First-principles data

PbO (lead(II) oxide) (space group I4/m, No. 87), Bi at the Pb position (Bi_{Pb}), 1 in 12 by PET-OMat-S (machine-learned potential) (remark: doubtful: it includes the strain energy of another functional's geometry) -> substitutional energy 0.56 eV